| formula | case | theory | remark | result |
|---|---|---|---|---|
| freestanding (0001)-oriented film of wurtzite AlN (P63mc, 6 cation layers thick) | 2×2 supercell, 2 NH2⁻ adsorbed on the positive surface and as many H⁺ on the negative surface per 33 Å² cell | PBEsol on r2SCAN+rVV10 geometries | not checked against measurements; unsure, as the film's gap is nearly or fully closed in r2SCAN+rVV10; includes the effect of the field from its faces' net charge | surface excess energy per unit area relative to the parent crystal and gaseous NH3 at 0 K, averaged over both sides 1.265 J/m2; 0 K formation energy E_form relative to wurtzite bulk (P63mc) and NH3(g) 219.4 meV per cation; NH3 uptake energy of the bare film, normalised to the number of charge pairs placed on its faces (negative if favourable) -4.880 eV |
| ZB InAs | aluminum substituting for indium (Al_In), 1 × 10²⁰ neutral defects per cubic centimeter | PBEsol (partly with r2SCAN force constants) + T-matrix and Boltzmann transport | the same calculation in r2SCAN missed its lab check; the host's gap nearly or wholly closes in this functional | lattice thermal conductivity κL at 200 K 24.2 W/mK; lattice thermal conductivity κL at 400 K 11.6 W/mK; lattice thermal conductivity κL at 600 K 7.28 W/mK |